DFT (r2SCAN) run on SnGe4CSi14 (P1) finished: volume = 19.9 Å³/atom
GFN1-xTB (tight binding) run on 3C-germanium carbide finished: volume = 12.4 Å³/atom